At the GGA-PBEsol level, Ru5Si4Ta (P4/mmm) (remark: doubtful) shows a lowest optical phonon at the zone centre (negative if imaginary) of 40.95 cm⁻¹.